Electrons as charge carriers in Hf2CuGe4 (Cmcm) was studied in r2SCAN with spin–orbit coupling (remark: The undoped crystal's own electrons and holes change the coefficient by 10 μV/K or more up to 10²⁰ per cm³ at 300 K, up to 10²¹ at 600 K and up to 10²¹ at 900 K, and the second set's often at heavier doping and lower temperature too. Those values, of which some even have their sign reversed, hang on the overlap, and on giving electrons and holes the same relaxation time), where its 600 K Seebeck coefficient when doped to 1e+18 carriers per cubic centimeter equals 9 μV K⁻¹, its 600 K Seebeck coefficient when doped to 1e+19 carriers per cubic centimeter equals 9 μV K⁻¹ and its 600 K Seebeck coefficient when doped to 1e+20 carriers per cubic centimeter equals 9 μV K⁻¹. Within r2SCAN with spin–orbit coupling, electrons as charge carriers in BaAl2Se4 (Cccm) is found to have a 600 K Seebeck coefficient when doped to 1e+21 carriers per cubic centimeter of -62 μV K⁻¹. Mobile holes (h⁺) in Rb2SnAs2 (Ibam) was studied in HSE06 with spin–orbit coupling, where its 600 K Seebeck coefficient when doped to 1e+18 carriers per cubic centimeter equals 660 μV K⁻¹, its 600 K Seebeck coefficient when doped to 1e+19 carriers per cubic centimeter equals 462 μV K⁻¹, its 600 K Seebeck coefficient when doped to 1e+20 carriers per cubic centimeter equals 271 μV K⁻¹ and its 600 K Seebeck coefficient when doped to 1e+21 carriers per cubic centimeter equals 116 μV K⁻¹. Mobile holes (h⁺) in MgS (R3m) was studied in HSE06 with spin–orbit coupling, where its 600 K Seebeck coefficient when doped to 1e+18 carriers per cubic centimeter equals 709 μV K⁻¹, its 600 K Seebeck coefficient when doped to 1e+19 carriers per cubic centimeter equals 511 μV K⁻¹, its 600 K Seebeck coefficient when doped to 1e+20 carriers per cubic centimeter equals 320 μV K⁻¹ and its 600 K Seebeck coefficient when doped to 1e+21 carriers per cubic centimeter equals 169 μV K⁻¹. Mobile holes (h⁺) in Bi2Ge3S6 (C2/m) was studied in r2SCAN with spin–orbit coupling (remark: The undoped crystal's own electrons and holes change the coefficient by 10 μV/K or more up to 10¹⁸ per cm³ at 300 K, up to 10¹⁹ at 600 K and up to 10²⁰ at 900 K, and the second set's often at heavier doping and lower temperature too. Those values, of which some even have their sign reversed, hang on the gap, and on giving electrons and holes the same relaxation time. r2SCAN usually makes a gap too narrow. HSE06 gives these bands a gap of 0.38 eV), where its 600 K Seebeck coefficient when doped to 1e+18 carriers per cubic centimeter equals -35 μV K⁻¹. Within r2SCAN with spin–orbit coupling, holes in C9H9Br2CuN2 (C2/m) (remark: The undoped crystal's own electrons and holes change the coefficient by 10 μV/K or more up to 10¹⁹ per cm³ at 300 K, up to 10²¹ at 600 K and up to 10²¹ at 900 K, and the second set's often at heavier doping and lower temperature too. Those values, of which some even have their sign reversed, hang on the gap, and on giving electrons and holes the same relaxation time. r2SCAN usually makes a gap too narrow. HSE06 gives these bands a gap of 1.20 eV; The holes are so heavy that they may hop rather than move in bands, which the calculation assumes) is found to have a 600 K Seebeck coefficient when doped to 1e+20 carriers per cubic centimeter of -13 μV K⁻¹. Within HSE06 with spin–orbit coupling, mobile holes (h⁺) in Cu2ZnSiSe2S2 (Fmm2) is found to have a 600 K Seebeck coefficient when doped to 1e+18 carriers per cubic centimeter of 650 μV K⁻¹, a 600 K Seebeck coefficient when doped to 1e+19 carriers per cubic centimeter of 454 μV K⁻¹, a 600 K Seebeck coefficient when doped to 1e+20 carriers per cubic centimeter of 271 μV K⁻¹ and a 600 K Seebeck coefficient when doped to 1e+21 carriers per cubic centimeter of 132 μV K⁻¹. Within HSE06 with spin–orbit coupling, mobile holes (h⁺) in RuSbAs (Pmn21) is found to have a 600 K Seebeck coefficient when doped to 1e+18 carriers per cubic centimeter of 672 μV K⁻¹, a 600 K Seebeck coefficient when doped to 1e+19 carriers per cubic centimeter of 483 μV K⁻¹, a 600 K Seebeck coefficient when doped to 1e+20 carriers per cubic centimeter of 296 μV K⁻¹ and a 600 K Seebeck coefficient when doped to 1e+21 carriers per cubic centimeter of 140 μV K⁻¹. Mobile holes (h⁺) in KNiIO6 (P312) was studied in HSE06 with spin–orbit coupling (remark: The holes are so heavy that they may hop rather than move in bands, which the calculation assumes), where its 600 K Seebeck coefficient when doped to 1e+18 carriers per cubic centimeter equals 895 μV K⁻¹, its 600 K Seebeck coefficient when doped to 1e+19 carriers per cubic centimeter equals 696 μV K⁻¹, its 600 K Seebeck coefficient when doped to 1e+20 carriers per cubic centimeter equals 498 μV K⁻¹ and its 600 K Seebeck coefficient when doped to 1e+21 carriers per cubic centimeter equals 300 μV K⁻¹. Mobile holes (h⁺) in shimazakiite-4O (Ca2B2O5) was studied in r2SCAN with spin–orbit coupling (remark: The holes are so heavy that they may hop rather than move in bands, which the calculation assumes), where its 600 K Seebeck coefficient when doped to 1e+18 carriers per cubic centimeter equals 778 μV K⁻¹, its 600 K Seebeck coefficient when doped to 1e+19 carriers per cubic centimeter equals 580 μV K⁻¹, its 600 K Seebeck coefficient when doped to 1e+20 carriers per cubic centimeter equals 381 μV K⁻¹ and its 600 K Seebeck coefficient when doped to 1e+21 carriers per cubic centimeter equals 182 μV K⁻¹. Within r2SCAN with spin–orbit coupling, electrons in Sr3GeO (Pnma) (remark: The undoped crystal's own electrons and holes change the coefficient by 10 μV/K or more up to 10¹⁸ per cm³ at 600 K and up to 10¹⁹ at 900 K, and the second set's often at heavier doping and lower temperature too. Those values hang on the gap, and on giving electrons and holes the same relaxation time. r2SCAN usually makes a gap too narrow. HSE06 gives these bands a gap of 0.70 eV) is found to have a 600 K Seebeck coefficient when doped to 1e+21 carriers per cubic centimeter of -49 μV K⁻¹. Mobile holes (h⁺) in AgCu(BF4)2 (P-3m1) was studied in r2SCAN with spin–orbit coupling (remark: The undoped crystal's own electrons and holes change the coefficient by 10 μV/K or more up to 10¹⁹ per cm³ at 600 K and up to 10²⁰ at 900 K, and the second set's often at heavier doping and lower temperature too. Those values, of which some even have their sign reversed, hang on the gap, and on giving electrons and holes the same relaxation time. r2SCAN usually makes a gap too narrow. HSE06 gives these bands a gap of 3.28 eV; The holes are so heavy that they may hop rather than move in bands, which the calculation assumes), where its 600 K Seebeck coefficient when doped to 1e+18 carriers per cubic centimeter equals -168 μV K⁻¹.